According to MACE-MPA-0 (machine-learned potential), FePtSi2 (P4/mmm) has a shear modulus (Hill average) of 17.23 GPa, a Young's modulus (Hill average) of 50.43 GPa, an elastic constant C11 of 263.6 GPa, an elastic constant C12 of 192.6 GPa, an elastic constant C13 of 224.0 GPa and an elastic constant C33 of 291.5 GPa.